Computed values

r²SCAN+rVV10 run on orthorhombic Cs2Se5 (P212121, orthorhombic) finished: largest longitudinal-mode acousto-optic figure of merit = 869.84 10⁻¹⁵ s³/kg, maximum n⁷p²/(ρv) for Brillouin scattering = 3868 10⁻⁹ m² s/kg, pressure derivative of the average refractive index (dn/dP) = 136.44 10⁻³ per GPa
r²SCAN+rVV10 run on BeZnSi2P4 (I-4) finished: largest longitudinal-mode acousto-optic figure of merit = 5.18 10⁻¹⁵ s³/kg, maximum n⁷p²/(ρv) for Brillouin scattering = 265.2 10⁻⁹ m² s/kg, pressure derivative of the average refractive index (dn/dP) = 1.07 10⁻³ per GPa, largest stress-optical coefficient = 18.8 per TPa